Calculated properties

compound & symmetry & theory & bulk modulus B$_{0}$ [GPa] \\
\hline
ZrMn$_{2}$P$_{2}$ & I4/mmm & r2SCAN & 135 \\
TiNi6Zn & P4/mmm & r2SCAN & 203 \\
PtCuSn$_{2}$ & P$\bar{3}$m1 & r2SCAN & 109 \\
ScMg$_{2}$Rh & I4/mmm & r2SCAN & 68 \\